Computed values

According to r2SCAN+rVV10, Sr4Al2TaNbO12 in I4/mmm (remark: doubtful) has a directionally averaged hole effective mass (harmonic mean) of 1.365 m0.
According to LDA, monoclinic GaIn3P4 in Cm (ε_biax = +0.75% in the (001) plane) (remark: doubtful: the gap is so narrow that the bands may be inverted) has a directionally averaged hole effective mass (harmonic mean) of 0.069 m0.
At the LDA level, cubic HfO6SiSr2 in Fm-3m (remark: doubtful) shows a directionally averaged hole effective mass (harmonic mean) of 1.109 m0.
According to GFN1-xTB (tight binding), trigonal C8GeSi7 in P3m1 (under uniaxial strain of -1.5% in the [0001] direction) has a directionally averaged hole effective mass (harmonic mean) of 0.888 m0, an E_strain of 3.436 meV atom⁻¹ and a tension-positive uniaxial stress of -6.457 GPa.
According to rSCAN, monoclinic AlGa3O6 in Cm has a directionally averaged hole effective mass (harmonic mean) of 3.174 m0.
According to GGA-PBEsol, LaLuO3 in Pnma (-0.8% biaxial strain in the (010) plane) (remark: doubtful) has a directionally averaged hole effective mass (harmonic mean) of 1.089 m0.
According to LDA, tetragonal BrClInTl in P4mm (remark: doubtful) has a directionally averaged hole effective mass (harmonic mean) of 0.224 m0.
At the GFN1-xTB (tight binding) level, trigonal Mo4S5Se3 in P3m1 (ε_biax = +1% in the (0001) plane) (remark: doubtful: it relaxed to a cell whose proportions differ from the given one's by over 8%) shows a directionally averaged hole effective mass (harmonic mean) of 1.607 m0, an E_strain of 2.017 meV atom⁻¹ and an average in-plane normal stress (+ tensile, − compressive) of 1.699 GPa.
According to GGA-PBE, arsenopyrite-type RuSSb (under uniaxial strain of +1.5% in the [010] direction) has a directionally averaged hole effective mass (harmonic mean) of 0.605 m0.
At the LDA level, rhombohedral GeO6SnZn2 in R3 shows a directionally averaged hole effective mass (harmonic mean) of 2.846 m0.
At the GLLB-SC level, trigonal GeSeSn2Te2 in P3m1 (under biaxial strain of +1% in the (0001) plane, other dimensions fixed) (remark: doubtful: the k-points may have missed a band edge, or a crossing of bands) shows a directionally averaged hole effective mass (harmonic mean) of 0.097 m0.
At the GGA-PBEsol level, BaPbZr2O6 in P4/mmm (remark: doubtful) shows a directionally averaged hole effective mass (harmonic mean) of 1.516 m0.
According to GGA-PBEsol, Al3P2As in Imm2 has a directionally averaged hole effective mass (harmonic mean) of 0.308 m0, a polycrystalline shear modulus in the Voigt-Reuss-Hill approximation of 43.65 GPa, an E_VRH of 111.2 GPa, a VRH Poisson's ratio of 0.274 and a Vickers hardness predicted by an empirical model of 6.592 GPa.
According to r2SCAN+rVV10, monoclinic AlGa3N4 in Cm has a directionally averaged hole effective mass (harmonic mean) of 0.516 m0.
According to r²SCAN, rhombohedral AgSbO3 (silver metaantimonate) in R-3 (lattice fixed to that of NaSbO3) (remark: doubtful) has a directionally averaged hole effective mass (harmonic mean) of 2.203 m0.
According to r²SCAN, tetragonal Al2BiLaO6 in P4/mmm (remark: doubtful) has a directionally averaged hole effective mass (harmonic mean) of 1.242 m0.
According to LDA, lonsdaleite (carbon) (ε_biax = +1% in the (0001) plane) has a directionally averaged hole effective mass (harmonic mean) of 0.455 m0. Experimentally, unstrained C (diamond, Fd-3m) has a hole mass of 0.75 m_e (298 K).
At the r2SCAN+SOC level, monoclinic InLa2O6Sc in P2_1/c shows a directionally averaged hole effective mass (harmonic mean) of 1.173 m0.
According to GGA-PBEsol, monoclinic Mg2O6SiTi in Cm (remark: doubtful) has a directionally averaged hole effective mass (harmonic mean) of 3.833 m0.
At the rev-vdW-DF2 level, orthorhombic SSe5Sn6 in Amm2 (remark: doubtful: the gap is so narrow that the bands may be inverted) shows a directionally averaged hole effective mass (harmonic mean) of 0.190 m0.
According to PW91, tetragonal O9Pb3Ti2Zr in P4mm (under uniaxial strain of +1% in the [001] direction) has a directionally averaged hole effective mass (harmonic mean) of 0.493 m0.
At the GGA-PBE level, cubic CsI6PtRb in F-43m (remark: doubtful) shows a directionally averaged hole effective mass (harmonic mean) of 0.755 m0.
According to GGA-PBEsol, MgZnCo4O8 in F-43m has a directionally averaged hole effective mass (harmonic mean) of 3.070 m0.
At the GLLB-SC level, a 2D slab of MoS4W (-0.75% in-plane biaxial strain) shows a directionally averaged hole effective mass (harmonic mean) of 0.493 m0.
At the r²SCAN level, tetragonal BaSrTi2O6 (BST 50/50) in P4/mmm (remark: doubtful) shows a directionally averaged hole effective mass (harmonic mean) of 1.138 m0.
According to GGA-PBEsol, rhombohedral Br2Cl3K5 in R-3m has a directionally averaged hole effective mass (harmonic mean) of 1.832 m0.
According to GGA-PBEsol, Al4P3As in Amm2 has a directionally averaged hole effective mass (harmonic mean) of 0.305 m0, a polycrystalline shear modulus in the Voigt-Reuss-Hill approximation of 44.22 GPa, an E_VRH of 112.7 GPa, a VRH Poisson's ratio of 0.274 and a Vickers hardness predicted by an empirical model of 6.677 GPa.
According to r2SCAN+D4, Ga2SeS in P63mc (-0.5% biaxial strain in the (0001) plane) has a directionally averaged hole effective mass (harmonic mean) of 0.420 m0, an E_strain of 0.504 meV atom⁻¹ and an average in-plane normal stress (+ tensile, − compressive) of -0.726 GPa.
According to PBEsol+U, hexagonal As2LuPZn3 in P-6m2 (under uniaxial strain of -1% in the [0001] direction) has a directionally averaged hole effective mass (harmonic mean) of 0.280 m0, an E_strain of 1.324 meV atom⁻¹ and a tension-positive uniaxial stress of -1.734 GPa.
According to LDA, CdZnW2O8 in P2 (remark: doubtful) has a directionally averaged hole effective mass (harmonic mean) of 1.028 m0.
According to GGA-PBE, orthorhombic AsGaIn2P2 in Imm2 has a directionally averaged hole effective mass (harmonic mean) of 0.121 m0.
According to PBEsol+D3(BJ)-ATM, cubic thorium oxide (under biaxial strain of +2% in the (001) plane, other dimensions fixed) (remark: doubtful) has a directionally averaged hole effective mass (harmonic mean) of 1.224 m0.